Computed values

1. BiSbS₃ (P3m1): rev-vdW-DF2 density 5.513 g/cm³, mean distance to the nearest neighbour 2.750 Å, lattice constant a 3.967 Å, lattice constant c 9.437 Å, mean distance from the Bi site to its 4 nearest neighbours 2.792 Å
2. CuGeSb₂S₅ (P3m1), under biaxial strain of +0.5% in the (0001) plane: rev-vdW-DF2 density of states within about 0.2 eV of the Fermi level 0.472 states/eV per atom, energy relative to the unstrained cell 0.321 meV/atom, mean in-plane stress, positive in tension 0.525 GPa
3. argutite (GeO₂), at p = 3 GPa: PBEsol+D3(BJ) calculated band gap 1.72 eV [experiment: GeO2 (rutile, P42/mnm) at ambient pressure: band gap = 4.6 eV]
4. Hf₃Ru₃BiAsP (P6̄), at p = 5 GPa: GGA-PBEsol density of states within about 0.2 eV of the Fermi level 0.445 states/eV per atom
5. ScLuTi2O6 (P-3m1): GGA-PBE magnetic moment 0.06 μB/atom
6. InS, 2D form, +1.6% in-plane uniaxial strain perpendicular to the shortest lattice vector, other dimensions fixed: GGA-PBE calculated band gap 1.56 eV
7. PbZnSTe (Pmmn): PET-OMAD-S (machine-learned potential) lowest optical phonon at the zone centre (negative if imaginary) -25.47 cm⁻¹
8. RuCoSi₄ (R3̄m): vdW-DF-cx (remark: doubtful: it includes the strain energy of another functional's geometry) formation energy -0.38 eV/atom